Computed values

B-Ta2O5 (space group C2/c), Cr on Ta's site / HSE06 (remark: a further charge may be stable; this method missed its lab check) / highest stable charge: 1 e / lowest stable charge: -2 e
sinoite (disilicon dinitride oxide), point defect $\mathrm{Be_{Si}}$ / r2SCAN with HSE06 band edges (remark: a further charge may be stable) / highest stable charge: 0.00 e / lowest stable charge: -2 e
2H-molybdenum diselenide, point defect $\mathrm{Zn_{Mo}}$ / HSE06 / highest stable charge: 0.00 e / lowest stable charge: -2 e
3C-silicon carbide (space group F-43m), point defect $\mathrm{Y_{Si}}$ / DD-RSH-CAM (remark: this method missed its lab check) / highest stable charge: 1 e / lowest stable charge: -1 e
N_Te defect in a free-standing 2H-MoTe$_2$ monolayer / HSE06 / highest stable charge: 0.00 e / lowest stable charge: -1 e
yttrium aluminum garnet (YAG), point defect $\mathrm{Zr_{Al}}$, on the 16a site with 6 O neighbours at a mean 1.92 Å / DD-RSH-CAM (remark: a lower state may be missing; a further charge may be stable; this method missed its lab check) / highest stable charge: 1 e
cubic scandium oxide, point defect $\mathrm{P_{Sc}}$, on the 8a site with 6 O neighbours at a mean 2.12 Å / DD-RSH-CAM (remark: a further charge may be stable) / highest stable charge: 2 e / lowest stable charge: 0.00 e
α-aluminum fluoride (space group R-3c), point defect $\mathrm{Mg_{i}}$ / r2SCAN with HSE06 band edges (remark: a further charge may be stable; a lower state may be missing) / highest stable charge: 2 e